First-principles data

Calculations on CuTaS₃ (#11) with r2SCAN+rVV10 yield a C46 of -0.2 GPa.
With r2SCAN+U, we obtain for ZnCrSnF₆ (#9) a C46 of 9.7 GPa.
Calculations on C₂₀H₁₈I₄N₄O₂ (#2) with r2SCAN+rVV10 yield a C24 of 0.3 GPa, a C25 of 1.9 GPa, a C26 of 1.3 GPa, a C34 of 6.1 GPa, a C35 of 4.8 GPa and a C36 of 0.8 GPa.
With r²SCAN, we obtain for La4MgRu (F-43m) a C11 of 63.5 GPa, a C12 of 35.2 GPa and a C44 of 16.2 GPa.
With r²SCAN, we obtain for Sc₂SbSe (#59) a C44 of 64.8 GPa, a C55 of 41.2 GPa and a C66 of 62.0 GPa.
With r²SCAN, we obtain for strontium zincate (#33) a C11 of 117 GPa, a C12 of 87.2 GPa, a C13 of 71.0 GPa, a C22 of 106 GPa, a C23 of 84.4 GPa and a C33 of 110 GPa.
Calculations on Y₂NiZnSi₂ (#25) with r²SCAN yield a C44 of 68.3 GPa, a C55 of 58.2 GPa and a C66 of 61.7 GPa.
With r²SCAN, we obtain for Ti₆PdSb₂ (#189) a C11 of 221 GPa, a C12 of 106 GPa, a C13 of 89.5 GPa, a C33 of 173 GPa and a C44 of 78.2 GPa.